DFT results

According to Tersoff (force field), Ge3Si (P-4m2) (biaxially strained by +3% in the (001) plane) has a mean atomic volume of 22.8 Å³ per atom.